r2SCAN predicts that the S_Si substitutional defect at the (111) twin boundary in MnP-type NiSi (1 solute atom per 1.14 nm²) (remark: not checked against measurements) has a segregation energy from a substitutional site in bulk NiSi (negative if bound) (most stable site) of -0.56 eV.